formula & symmetry & case & theory & remark & result & measured \\
\hline
K2Te & Fm-3m & +2% uniaxial strain along [001], other dimensions held & r²SCAN & - & mean nearest-neighbor separation 3.568 Å; smallest first-neighbour distance of potassium 3.568 Å; longest center-to-vertex distance in the K coordination polyhedron 3.568 Å & - \\
rocksalt HfC & Fm$\bar{3}$m, cubic & applied [001]–[110] shear of +1.5% & PW91 & - & calculated band gap 0.00 eV & - \\
KF & Fm$\bar{3}$m, cubic & under an applied pressure of 3 GPa & rSCAN & - & calculated lowest direct bandgap 7.303 eV & KF (NaCl structure, Fm-3m) at ambient pressure: band gap 11.0 eV (approximate value) \\
rock-salt SrTe & Fm-3m & - & GGA-PBEsol & doubtful; without LO-TO splitting & maximum zone-center phonon frequency (no LO-TO splitting) 120 cm^-1 & - \\